Computed values

When tetragonal Hf₈Si in I4/mmm is calculated with DFT (r2SCAN), the average volume of hafnium atoms by Bader partitioning is 20.4 Å³ and the average volume of silicon atoms by Bader partitioning is 24.8 Å³.

We ran r2SCAN+rVV10 on orthorhombic ordered Cd₀.₂₅Zn₀.₇₅Se in Amm2 and found that its average volume of cadmium atoms by Bader partitioning is 20.9 Å³, its average volume of zinc atoms by Bader partitioning is 14.9 Å³ and its average volume of selenium atoms by Bader partitioning is 31.3 Å³.

When PdPt4Ag4 in I4/mmm is calculated with DFT (r2SCAN), the average volume of palladium atoms by Bader partitioning is 16.0 Å³, the average volume of platinum atoms by Bader partitioning is 17.3 Å³ and the average volume of silver atoms by Bader partitioning is 14.8 Å³.

When orthorhombic Ni₂FeS₄ in Imma is calculated with DFT (r2SCAN), the average volume of nickel atoms by Bader partitioning is 10.8 Å³, the average volume of iron atoms by Bader partitioning is 8.9 Å³ and the average volume of sulfur atoms by Bader partitioning is 18.2 Å³.

We ran DFT (r2SCAN) on orthorhombic KCuO₂ in Cmcm and found that its average volume of potassium atoms by Bader partitioning is 20.3 Å³, its average volume of copper atoms by Bader partitioning is 13.5 Å³ and its average volume of oxygen atoms by Bader partitioning is 16.7 Å³.

We ran DFT (r2SCAN) on tetragonal LaPdAgGe₂ in I4̄m2 and found that its average volume of lanthanum atoms by Bader partitioning is 22.2 Å³, its average volume of palladium atoms by Bader partitioning is 20.3 Å³, its average volume of silver atoms by Bader partitioning is 19.0 Å³ and its average volume of germanium atoms by Bader partitioning is 19.5 Å³.

When orthorhombic Y₃PtSn₂ in Pnma is calculated with DFT (r2SCAN), the average volume of yttrium atoms by Bader partitioning is 17.9 Å³, the average volume of platinum atoms by Bader partitioning is 29.5 Å³ and the average volume of tin atoms by Bader partitioning is 37.5 Å³.

When triclinic Cs₅Cr₂S₆ in P1 is calculated with r2SCAN+rVV10, the average volume of cesium atoms by Bader partitioning is 38.1 Å³, the average volume of chromium atoms by Bader partitioning is 11.5 Å³ and the average volume of sulfur atoms by Bader partitioning is 36.3 Å³.

We ran r2SCAN+rVV10 on monoclinic AgAuBr₄ in C2/c and found that its average volume of silver atoms by Bader partitioning is 20.5 Å³, its average volume of gold atoms by Bader partitioning is 20.7 Å³ and its average volume of bromine atoms by Bader partitioning is 31.0 Å³.

We ran DFT (r2SCAN) on orthorhombic Y₂ZrRu in Imm2 and found that its average volume of yttrium atoms by Bader partitioning is 18.7 Å³, its average volume of zirconium atoms by Bader partitioning is 26.1 Å³ and its average volume of ruthenium atoms by Bader partitioning is 33.1 Å³.

We ran DFT (r2SCAN) on PrP3O9 in C2221 and found that its average volume of praseodymium atoms by Bader partitioning is 16.9 Å³, its average volume of phosphorus atoms by Bader partitioning is 2.9 Å³ and its average volume of oxygen atoms by Bader partitioning is 16.5 Å³.

When monoclinic AlPS₄ in C2/m is calculated with r2SCAN+rVV10, the average volume of aluminum atoms by Bader partitioning is 4.7 Å³, the average volume of phosphorus atoms by Bader partitioning is 10.2 Å³ and the average volume of sulfur atoms by Bader partitioning is 26.8 Å³.

We ran r2SCAN+U on trigonal KLiPuCl₆ in P3̄1c and found that its average volume of potassium atoms by Bader partitioning is 22.4 Å³, its average volume of lithium atoms by Bader partitioning is 3.8 Å³, its average volume of plutonium atoms by Bader partitioning is 18.0 Å³ and its average volume of chlorine atoms by Bader partitioning is 35.3 Å³.

We ran DFT (r2SCAN) on tetragonal FePd₅P in P4/mmm and found that its average volume of iron atoms by Bader partitioning is 11.1 Å³, its average volume of palladium atoms by Bader partitioning is 15.9 Å³ and its average volume of phosphorus atoms by Bader partitioning is 12.3 Å³.

We ran r2SCAN+rVV10 on tetragonal Zr₂SiAsSe₂ in P4̄m2 and found that its average volume of zirconium atoms by Bader partitioning is 13.5 Å³, its average volume of silicon atoms by Bader partitioning is 17.2 Å³, its average volume of arsenic atoms by Bader partitioning is 20.3 Å³ and its average volume of selenium atoms by Bader partitioning is 24.5 Å³.

We ran DFT (r2SCAN) on trigonal Mg₂Zn₆Ga in P3̄m1 and found that its average volume of magnesium atoms by Bader partitioning is 7.0 Å³, its average volume of zinc atoms by Bader partitioning is 18.3 Å³ and its average volume of gallium atoms by Bader partitioning is 23.5 Å³.

When tetragonal ordered BaPd₂Sb₀.₅As₁.₅ in P4̄m2 is calculated with DFT (r2SCAN), the average volume of barium atoms by Bader partitioning is 24.7 Å³, the average volume of palladium atoms by Bader partitioning is 20.4 Å³, the average volume of antimony atoms by Bader partitioning is 23.5 Å³ and the average volume of arsenic atoms by Bader partitioning is 21.8 Å³.

When triclinic HgC₁₂N₆H₈Br₂ in P1̄ is calculated with r2SCAN+rVV10, the average volume of mercury atoms by Bader partitioning is 22.9 Å³, the average volume of carbon atoms by Bader partitioning is 9.5 Å³, the average volume of nitrogen atoms by Bader partitioning is 13.7 Å³, the average volume of hydrogen atoms by Bader partitioning is 6.6 Å³ and the average volume of bromine atoms by Bader partitioning is 38.3 Å³.

We ran r2SCAN+rVV10 on monoclinic Cs₃PuSb₂Te₆ in C2/m and found that its average volume of cesium atoms by Bader partitioning is 40.6 Å³, its average volume of plutonium atoms by Bader partitioning is 24.0 Å³, its average volume of antimony atoms by Bader partitioning is 25.7 Å³ and its average volume of tellurium atoms by Bader partitioning is 46.5 Å³.

When monoclinic La₄IrPt in C2/c is calculated with DFT (r2SCAN), the average volume of lanthanum atoms by Bader partitioning is 29.3 Å³, the average volume of iridium atoms by Bader partitioning is 37.0 Å³ and the average volume of platinum atoms by Bader partitioning is 37.7 Å³.

When orthorhombic Ag₂Au₇Ge₂ in Immm is calculated with DFT (r2SCAN), the average volume of silver atoms by Bader partitioning is 15.8 Å³, the average volume of gold atoms by Bader partitioning is 19.7 Å³ and the average volume of germanium atoms by Bader partitioning is 14.5 Å³.

We ran r2SCAN+U+rVV10 on CsPb2CrBr8 in P-1 and found that its average volume of cesium atoms by Bader partitioning is 38.7 Å³, its average volume of lead atoms by Bader partitioning is 25.3 Å³, its average volume of chromium atoms by Bader partitioning is 10.1 Å³ and its average volume of bromine atoms by Bader partitioning is 36.8 Å³.

When rhombohedral Rb₂HgSnBr₆ in R3̄ is calculated with r2SCAN+rVV10, the average volume of rubidium atoms by Bader partitioning is 31.4 Å³, the average volume of mercury atoms by Bader partitioning is 21.1 Å³, the average volume of tin atoms by Bader partitioning is 21.8 Å³ and the average volume of bromine atoms by Bader partitioning is 40.3 Å³.

When YSc2AuC in P4/mmm is calculated with DFT (r2SCAN), the average volume of yttrium atoms by Bader partitioning is 15.4 Å³, the average volume of scandium atoms by Bader partitioning is 11.9 Å³, the average volume of gold atoms by Bader partitioning is 40.4 Å³ and the average volume of carbon atoms by Bader partitioning is 17.8 Å³.

We ran DFT (r2SCAN) on rhombohedral Ba₂CaB₆O₁₂ in R3̄ and found that its average volume of barium atoms by Bader partitioning is 24.6 Å³, its average volume of calcium atoms by Bader partitioning is 11.8 Å³, its average volume of boron atoms by Bader partitioning is 1.6 Å³ and its average volume of oxygen atoms by Bader partitioning is 15.9 Å³.

We ran r2SCAN+U on Pb2Mn3(HPO4)2(PO4)2 in P21/c and found that its average volume of lead atoms by Bader partitioning is 22.4 Å³, its average volume of manganese atoms by Bader partitioning is 10.4 Å³, its average volume of hydrogen atoms by Bader partitioning is 1.1 Å³, its average volume of phosphorus atoms by Bader partitioning is 2.8 Å³ and its average volume of oxygen atoms by Bader partitioning is 15.2 Å³.

We ran DFT (r2SCAN) on cubic LaRh₄Bi in F4̄3m and found that its average volume of lanthanum atoms by Bader partitioning is 18.9 Å³, its average volume of rhodium atoms by Bader partitioning is 17.3 Å³ and its average volume of bismuth atoms by Bader partitioning is 21.8 Å³.

We ran DFT (r2SCAN) on Cu3Au-type ZrPt₃ and found that its average volume of zirconium atoms by Bader partitioning is 11.5 Å³ and its average volume of platinum atoms by Bader partitioning is 17.9 Å³.

When Sc4Ru2ZnGa in R-3m is calculated with DFT (r2SCAN), the average volume of scandium atoms by Bader partitioning is 10.8 Å³, the average volume of ruthenium atoms by Bader partitioning is 26.8 Å³, the average volume of zinc atoms by Bader partitioning is 19.6 Å³ and the average volume of gallium atoms by Bader partitioning is 21.9 Å³.

We ran DFT (r2SCAN) on orthorhombic Cd₂BeO₃ in Cmc2₁ and found that its average volume of cadmium atoms by Bader partitioning is 15.5 Å³, its average volume of beryllium atoms by Bader partitioning is 1.4 Å³ and its average volume of oxygen atoms by Bader partitioning is 13.3 Å³.

When YSc2Pt2In3 in Amm2 is calculated with DFT (r2SCAN), the average volume of yttrium atoms by Bader partitioning is 14.9 Å³, the average volume of scandium atoms by Bader partitioning is 11.4 Å³, the average volume of platinum atoms by Bader partitioning is 27.1 Å³ and the average volume of indium atoms by Bader partitioning is 26.1 Å³.

We ran r2SCAN+rVV10 on La4P2TeS in P2/m and found that its average volume of lanthanum atoms by Bader partitioning is 23.0 Å³, its average volume of phosphorus atoms by Bader partitioning is 32.5 Å³, its average volume of tellurium atoms by Bader partitioning is 39.8 Å³ and its average volume of sulfur atoms by Bader partitioning is 31.7 Å³.